[r2SCAN+rVV10] SiBMgOxNy glass (Si:B:Mg = 90:5:5, O:N = 26:74) (remark: a learned potential made the glass): density = 2.908 g/cm³, Young's modulus = 203 GPa, mean coordination of the cations = 3.99, mean bond length = 1.732 Å, formation energy = -1.47 eV/atom
[r2SCAN+rVV10] Ta0.54Al0.32Si0.09Hf0.05O2.11 glass (remark: a learned potential made the glass): density = 6.090 g/cm³, Young's modulus = 99.4 GPa, mean coordination of the cations = 5.15, mean bond length = 1.908 Å, formation energy = -3.09 eV/atom
[r2SCAN+rVV10] Al0.53Nb0.47O1.97 glass (remark: a learned potential made the glass): density = 4.047 g/cm³, Young's modulus = 107 GPa, mean coordination of the cations = 5.01, mean bond length = 1.884 Å, formation energy = -3.02 eV/atom
[r²SCAN] amorphous Co69P24C7 (remark: a learned potential made the glass): density = 7.634 g/cm³, mean coordination = 10.9, mean bond length = 2.417 Å, formation energy = -0.0951 eV/atom